Computed values

r2SCAN+rVV10 run on SrZrN2 [R-3m], (10-14) facet finished: surface energy = 0.98 J/m²